First-principles data

At the r2SCAN+rVV10 with HSE06 band edges level, Cmce LaOS(201) on F-43m GaAs(100), fit 2 shows a valence offset (film less substrate) of -1.05 eV and a conduction offset (film less substrate) of 0.157 eV.
According to r2SCAN+rVV10 with HSE06 band edges, a hexagonal Hf(10$\bar{1}$0)/antifluorite Na$_{2}$Te(110) stack, coincidence cell 3 (remark: this method failed a lab check: a barrier's change between two metals on one substrate) has an electron barrier of 0.684 eV and a hole barrier of 2.04 eV.
According to r2SCAN+rVV10, P4/mmm TiAlN2(110) [rock salt (100)] on Pnma Li3PO4(101), fit 2 has a shortest distance across of 1.87 Å and an interface dipole of 0.479 eV.
At the r2SCAN+rVV10 with HSE06 band edges level, the orthorhombic TlAgTe(001)/cubic GaN(110) heterojunction shows a valence offset (film less substrate) of 1.84 eV and a conduction offset (film less substrate) of -0.282 eV.
At the r2SCAN+rVV10 with HSE06 band edges level, Fm-3m CaF2(111) on F-43m AlP(111)B, fit 3 shows a valence offset (film less substrate) of -4.52 eV and a conduction offset (film less substrate) of 2.71 eV.
According to r2SCAN with HSE06 band edges, the ZrO$_{2}$–Ni$_{3}$La interface (remark: a learned potential made the glass; doubtful) has a hole barrier of 4.32 eV.
According to hybrid DFT (HSE06), Na$_{2}$Cd$_{3}$Cl$_{8}$ (R$\bar{3}$m) has a theoretical least direct gap of 5.03 eV.
According to r2SCAN+rVV10 with HSE06 band edges, the orthorhombic ZnGeN$_{2}$(100)/hexagonal ZnO(10$\bar{1}$0) heterojunction has a valence offset (film less substrate) of 0.825 eV and a conduction offset (film less substrate) of 1.57 eV.
At the r2SCAN+rVV10 level, the fcc Pt(111)/monoclinic HgCdO$_{2}$(100) interface, coincidence cell 2 (remark: this method failed a lab check: work of separation) shows a work of separation of 1.56 J/m².
According to r2SCAN+rVV10, the L12 NbIr$_{3}$(100)/hexagonal Ru(10$\bar{1}$0) interface, coincidence cell 3 has a work of separation of 6.08 J/m², a shortest distance across of 2.59 Å and a contact potential of 0.171 eV.
According to r2SCAN+rVV10, the rhombohedral CuAlO$_{2}$(01$\bar{1}$2)/cubic HfO$_{2}$(110) interface has a work of separation of 1.36 J/m², a shortest distance across of 1.77 Å and an interface dipole of 1.09 eV.
At the DFT (r2SCAN) level, a (110)-oriented MnCo$_{2}$Ga$_{8}$ surface (Cmmm) shows a surface energy of 1.2 J/m².
At the r2SCAN+rVV10 level, TiN(001) on VN(001) (rock salt structure) shows a work of separation of 1.34 J/m², a work of adhesion (at most twice the metal's surface energy) of 1.34 J/m², a contact angle of 105 degrees and a spacing of 2.54 Å.
At the r2SCAN+rVV10 level, the defect chalcopyrite ZnIn$_{2}$Te$_{4}$(100)/chalcopyrite CuInTe$_{2}$(001) interface shows a work of separation of 1.26 J/m², a shortest distance across of 2.56 Å and an interface dipole of -0.277 eV.
According to r2SCAN+rVV10, Ba3MgNb2O9(11-20) (P-3m1) on K2PtCl6(110) (Fm-3m) has a work of separation of 0.547 J/m², a shortest distance across of 2.59 Å and an interface dipole of 0.178 eV.
According to r2SCAN+rVV10, the tetragonal HfH$_{2}$(101)/hexagonal AuSn(10$\bar{1}$0) interface has a work of separation of 1.79 J/m², a shortest distance across of 2.53 Å and a contact potential of -0.605 eV.
At the HSE06 + SOC level, the AlN/InAlN (In content 6.25%) heterojunction (substrate: Al$_{0.375}$Ga$_{0.625}$N(0001)) shows an electron barrier from the first layer into the second of -0.431 eV, a theoretical first layer's gap of 5.29 eV and a theoretical second layer's gap of 4.89 eV.
At the r2SCAN+rVV10 level, Fm-3m Na2S(110) on I-42d CuGaSe2(110) shows a work of separation of 0.622 J/m², a shortest distance across of 2.33 Å and an interface dipole of -1.52 eV.
At the r2SCAN+rVV10 level, the TiO$_{2}$(101) (I4$_{1}$/amd)/cubic AlSb(110) interface shows a work of separation of 0.855 J/m², a shortest distance across of 1.75 Å and an interface dipole of 0.670 eV.
According to r2SCAN+rVV10, the bcc Li(111)/cubic TmAu(111) interface, coincidence cell 3 has a work of separation of 1.88 J/m², a shortest distance across of 2.65 Å and a contact potential of -0.773 eV.
According to r2SCAN+rVV10 with HSE06 band edges, Sr-terminated SrZrO$_{3}$(101) (orthorhombic perovskite structure) with a Ta(110) overlayer has an electron barrier of 0.634 eV.
According to r2SCAN+rVV10 with HSE06 band edges, the half-Heusler LiAlGe(110)/cubic AlSb(110) heterojunction has a valence offset (film less substrate) of 0.570 eV and a conduction offset (film less substrate) of -0.660 eV.
According to hybrid DFT (HSE06), forsterite (Mg$_{2}$SiO$_{4}$) has a least vertical distance from the electrons' band to the next, near its edge, in HSE06, up to 5 eV of 1.61 eV.
At the r2SCAN+rVV10 with HSE06 band edges level, 1L-Cu$_{2}$WS$_{4}$/1L-PtSe$_{2}$ (remark: this method failed a lab check: barrier for holes) shows a hole barrier from the lower sheet into the upper of 0.465 eV.